First-principles data

## Zn4B6O13 [I-43m]
r2SCAN (on a learned potential's structures, which DFT didn't relax again where its forces were small, with any size correction from that potential's own relaxations) results
zinc vacancy migration energy for three-dimensional diffusion: 1.43 eV

## spinel ZnCo2O4, ion: Zn, by: vacancy, directions: 3
r2SCAN (on a learned potential's structures, which DFT didn't relax again where its forces were small, with any size correction from that potential's own relaxations) results
zinc vacancy migration energy for three-dimensional diffusion: 0.60 eV